Simulation summary

Formula  Space group  System  Functional  Remark  Result  expt.
BaZn₂Sn₂  P4/nmm  -  r2SCAN, for the best-conducting or the mean polarisation  -  lowest plasmon energy (best-conducting or mean polarization) 11.46 eV  -
Zr₃As₂Se  Immm  -  DFT-r2SCAN  -  net spin moment 0.0 Bohr magnetons per atom  -
K₂CaSnTe₄  I-42m  -  r2SCAN+rVV10  -  net spin moment 0.0 Bohr magnetons per atom  -
ThCoB  P4/nmm  -  DFT-r2SCAN  the magnetic order is undecided  maximum on-site magnetic moment 0.07 μB; μ0M 0.07 T; absolute value of the spin polarization at EF 51 %  -
BaSnV₂O₈  C2/m  -  DFT-r2SCAN  -  conduction-band density of states effective mass 7.36 m₀; m*e along the lightest axis 1.39 m₀; vertical energy gap from the conduction band edge to the next band up 0.54 eV; hole density-of-states effective mass 3.63 m₀; minimum eigenvalue of the hole effective-mass tensor 1.29 m₀; hole effective mass in the heaviest direction 10.33 m₀  -
Ti₂O₃F  Pnnm  -  r2SCAN+rVV10  -  mass density 4.33 g/cm³; ΔE vs. competing phases -8 meV atom⁻¹; cohesive energy of the solid 6.64 eV/atom; Fermi-level density of states 0.26 per eV per atom  Ti2O3F (rutile, P42/mnm): density = 4.26 g/cm³ (X-ray density, X-ray cell)
tetragonal BaTiO3  P4mm  -  the Bethe-Salpeter equation (on r2SCAN's bands)  -  BSE binding energy of the lowest singlet exciton 0.302 eV; splitting between the lowest singlet and the lowest bright exciton 0.000 meV; total oscillator strength of the first bright excitonic transition 1.71 per nm³; singlet–triplet energy gap ΔEST 20.8 meV  -
Zr5Pb3P  P63/mcm  -  a learned potential, at 300 K with vibrations, on a structure that the potential relaxed and DFT didn't  -  MLIP atomic volume at 300 K with phonon contributions 21.49 Å3/atom  -
Rb₂LiAlF₆  I4/mmm  -  DFT-r2SCAN  without LO-TO splitting  highest optical phonon frequency at Γ 606 cm-1  -
RbTi₂N₃  P-3m1  -  DFT-PBEsol  -  calculated direct band gap 1.36 eV  -
Zn₂F₅  Cmmm  -  DFT-PBEsol  -  mass density 3.95 g/cm³; Fermi-level density of states 0.40 per eV per atom  -
Mg₂AlC  R-3m  ISPIN = 1  r2SCAN+rVV10  -  E_f -0.1 eV/atom  -
AuSbO₃  C2/m  -  r2SCAN+rVV10  -  E_f -1.0 eV/atom  -
Na5As2H  Cmc21  -  DFT-r2SCAN  -  net spin moment 0.0 Bohr magnetons per atom  -
Rb₂AtI₆Br  P1  -  r2SCAN+rVV10  -  lowest optical phonon frequency ω_opt(Γ) 21 cm-1; highest phonon frequency at Γ with the non-analytical term correction 174 cm-1  -
NaHgPO4  Cmcm  -  DFT-r2SCAN  -  mass density 5.95 g/cm³; ΔE vs. competing phases -29 meV atom⁻¹; cohesive energy of the solid 4.22 eV/atom  -